At the DFT-PBEsol level, CsVS3 [C2221] shows a bulk modulus K of 23 GPa.
At the DFT-r2SCAN level, Na2AsPS4 [P1] shows a mean electronic dielectric constant ε_∞ of 4.864 and an isotropically averaged refractive index n(λ → ∞) of 2.205.
According to DFT-PBEsol, BaZn [P4/mmm, #123] (lattice fixed to that of BaMg) has an electronic DOS in a window of about ±0.2 eV centered on the Fermi energy of 0.836 states/eV per atom, an average v_F of 5.505 10⁵ m/s, a ħω_p (directional average) of 4.293 eV, an in-plane Drude plasma frequency of 4.300 eV, an intraband plasma frequency ω_p (E ∥ c) of 4.281 eV and a (ρλ)_avg over directions of 16.39 10⁻¹⁶ Ω m².
At the r2SCAN+D3(BJ) level, baddeleyite-type NbNO (+0.5% equibiaxial strain in (010)) shows a strain energy of 0.775 meV per atom and a half-trace of the in-plane stress tensor (compression negative) of 2.326 GPa.
At the PBEsol+D3(BJ) level, Al2TeSSe [Cc, #9] shows a m_e* of 0.34 m0.
According to GW (G0W0@r2SCAN), bixbyite In2O3 [Ia-3, #206] (+2.4% equibiaxial strain in (001), other strain components zero) has a calculated band-gap energy of 1.56 eV. As measured, unstrained In2O3 (bixbyite, Ia-3) has a band gap of 2.7 eV (indirect, from optical absorption, approximate).
At the DFT-PBEsol level, K2ZrBr5I [I4mm, #107] shows a mean electronic dielectric constant ε_∞ of 3.784, an isotropically averaged refractive index n(λ → ∞) of 1.945 and a Δn (n_e − n_o) of 0.033.
According to DFT-PBEsol, Ti6Al2C [P-62m] (on the lattice of Ti6Ga2C) has an electronic DOS in a window of about ±0.2 eV centered on the Fermi energy of 0.764 states/eV per atom.
At the DFT-PBEsol level, Au4Ag [I4/mmm] shows a bulk modulus K of 163 GPa.
According to DFT (LDA), Ba2Cu2CoO2S2 [I4/mmm, #139] (at p = 12 GPa) has a net magnetization of 0.18 μB per atom.
According to HSE12, InGa2PAs2 [Cm, #8] has a calculated lowest direct band-gap energy E_dir of 1.480 eV.
According to DFT-HSE06, TiGe [Pnma, #62] (lattice fixed to that of ZrGe) has a calculated band-gap energy of 0.00 eV.
According to OFR2, ZnTlAs3O6 [R3] has a m_e* of 0.72 m0.
At the DFT-HSE06 level, Ca2Au2SeTeF2 [P4mm] shows a lowest optical-branch frequency at the BZ center (negative for an imaginary mode) of -56.63 cm^-1.
At the DFT-r2SCAN level, Pt2S2SeTe [P3m1, #156] (remark: doubtful: it includes the strain energy of another functional's geometry) shows a ΔH_f of -0.38 eV/atom.
According to DFT-HSE06, NbVAu2 [P4/mmm, #123] (+1.5% equibiaxial strain in (110)) has a calculated band-gap energy of 0.00 eV.
According to DFT-PBEsol, BeCdHgS3 [Cm, #8] has a ΔH_f of -0.60 eV/atom.
At the r2SCAN+D3(BJ) level, HfSSe [P3m1, #156] (-2% equibiaxial strain in (0001)) shows a volume of 23.0 Å³ per atom.
According to r2SCAN+D3(BJ), BeAuVO4 [I-4, #82] (remark: doubtful) has a m_e* of 1.27 m0.
According to DFT-PBEsol, KTaF6 [Fm-3m, #225] has a static k value of 3.5.
At the DFT-r2SCAN level, GaScO3 [R3c, #161] (remark: without LO-TO splitting) shows a top zone-centre optical mode of 664 cm^-1.
According to PET-OMAD-S (machine-learned potential), AgMgBi [F-43m, #216] (at p = 3 GPa) has a volume of 23.1 Å³ per atom.
At the DFT-r2SCAN level, WTa3C4 [Amm2, #38] shows a lowest optical-branch frequency at the BZ center (negative for an imaginary mode) of 91.87 cm^-1.
At the DFT-PBEsol level, Ti3Zn2Ga [P-3m1, #164] shows a volume of 15.0 Å³ per atom.